First-principles data

- In6W0.75Te0.25O12 (R-3), configurationally random alloy: r2SCAN mean nearest-neighbor W–O bond distance 1.93 Å, mean nearest-neighbor Te–O bond distance 1.94 Å